Simulation summary

formula, space group, case, theory, result, expt.
monoclinic NpTlCl5, #15, -, r2SCAN+rVV10, calculated VBM–CBM gap 1.49 eV, -
orthorhombic ZnHoCsSe3, #63, -, r2SCAN+rVV10, number of electrons in occupied 5p states per Cs atom 6.0; VBM-referenced center of mass of the occupied Cs 5p partial DOS -7.96 eV; number of electrons in occupied 5d states per Ho atom 1.9; number of electrons in occupied 3d states per Zn atom 10; VBM-referenced center of mass of the occupied Zn 3d partial DOS -6.44 eV; number of electrons in occupied 4p states per Se atom 4.9, -
tetragonal SnGa2Zn2, #139, -, r2SCAN, product of resistivity and electron mean free path along the least favourable axis 11.7 ×10⁻¹⁶ Ω m², -
C14H11ErN2O11, P-1, -, r2SCAN+rVV10, second-order elastic constant C44 9.0 GPa; second-order elastic constant C55 12.7 GPa; second-order elastic constant C66 18.6 GPa; second-order elastic constant C14 -5.3 GPa; second-order elastic constant C15 0.4 GPa; second-order elastic constant C16 -8.7 GPa, -
orthorhombic Ag3P2O7, #74, -, r2SCAN, cell volume per atom 14.2 A^3/atom, -
tetragonal Zn4PdCa2Si3, #115, -, r2SCAN, electric field gradient Vzz at Ca -1.13 ×10²¹ V/m²; EFG asymmetry parameter η at the Ca site 0.74; absolute value of eQV_zz/h at the calcium nucleus 1.12 MHz; maximum calcium nuclear quadrupole resonance (NQR) frequency 0.225 MHz, -
Y2ZrInN, P4/mmm, -, r2SCAN, second-order elastic constant C11 182 GPa; second-order elastic constant C12 33.8 GPa; second-order elastic constant C13 68.6 GPa; second-order elastic constant C33 238 GPa; second-order elastic constant C44 67.3 GPa; second-order elastic constant C66 56.7 GPa, -
tetragonal chromium oxide trifluoride, #76, -, r2SCAN+U, formation energy per atom -2.27 eV/atom, -
monoclinic FeCoSe4, #14, -, r2SCAN, site-resolved magnetic moment (Co) 1.18 μ_B; site-resolved magnetic moment (Fe) -0.11 μ_B, -
Ta4IrC2, Cmcm, -, r2SCAN, density of states at the Fermi level 0.50 per eV per atom, -
Ba2Zn2B6O13, P-1, -, r2SCAN, bulk modulus B 63 GPa, -
KNdW2O8, C2/m, -, r2SCAN shifted to the HSE06 gap, long-wavelength index of refraction 2.02; high-frequency relative permittivity 4.10; refractive index at 589 nm 2.07; static electronic birefringence 0.019; optical anisotropy Δn (589 nm) 0.022; Abbe number Vd 31, KNdW2O8 (C2/c): refractive index 1.857 (at 589 nm)
tetragonal Fe2GdGe2, #139, -, r2SCAN, Gd 5d partial density of states at the Fermi level per eV per Gd atom 0.34; Gd 4f partial density of states at the Fermi level per eV per Gd atom 0.021; Fe 3d partial density of states at the Fermi level per eV per Fe atom 0.47; Ge 4s partial density of states at the Fermi level per eV per Ge atom 0.015; Ge 4p partial density of states at the Fermi level per eV per Ge atom 0.14, -
Rb4CdCl6, R-3c, -, r2SCAN+rVV10, Pugh ratio (K/G) 1.78; longitudinal elastic wave velocity (vl) 3.26 km/s; shear wave velocity 1.85 km/s; average sound velocity 2.05 km/s; Debye characteristic temperature 195 K; minimum lattice thermal conductivity 0.39 W/(m K), -
orthorhombic barium metavanadate, #21, -, r2SCAN, energy separation between the two highest valence bands 0.08 eV, -
orthorhombic AlTa3, #63, -, r2SCAN, reflectance at 450 nm 51 %; reflectance at 550 nm 55 %; reflectance at 633 nm 57 %; reflectance at 650 nm 58 %, -
rhombohedral Ba2Li7, #166, -, r2SCAN, average Li Bader charge 0.82 e; average Ba Bader charge 0.69 e, -
monoclinic OsBiSe, #14, -, r2SCAN, second-order elastic constant C11 232 GPa; second-order elastic constant C12 75.4 GPa; second-order elastic constant C13 72.8 GPa; second-order elastic constant C22 279 GPa; second-order elastic constant C23 63.1 GPa; second-order elastic constant C33 244 GPa, -
hexagonal Al3AuCa2, #194, -, r2SCAN, lightness in the CIE L*a*b* color space 80; a* value -2; CIELAB yellow-blue coordinate b* 0.00; C*ab 2, -
orthorhombic Bi3SbO7, #20, -, r2SCAN shifted to the HSE06 gap, a-axis refractive index at 589 nm 2.41; index of refraction for b-polarized light (589 nm) 2.44; refractive index at 589 nm for light polarized along c 2.42, -
tetragonal Sn6Rh4Sc, #121, recoil-free γ-ray resonance absorption by tin-119, r2SCAN, ⟨δ⟩ relative to CaSnO3 or SnO2 1.85 mm/s, -
monoclinic LuAgS2O8, #11, -, r2SCAN, electron effective mass m* 0.65 m_e, -
tetragonal NiCo8, #139, -, r2SCAN, distance between nearest cobalt atoms 2.48 Å; nearest-neighbour bond length d(Co–Ni) 2.48 Å, -
monoclinic NbCuSe2, #11, -, r2SCAN, interband contribution to ε2 at 0.5 eV 19; interband contribution to ε2 at 0.75 eV 9.7; interband contribution to ε2 at 1 eV 5.5; interband contribution to ε2 at 1.25 eV 6.0; interband contribution to ε2 at 1.5 eV 6.6; interband contribution to ε2 at 2 eV 6.8, -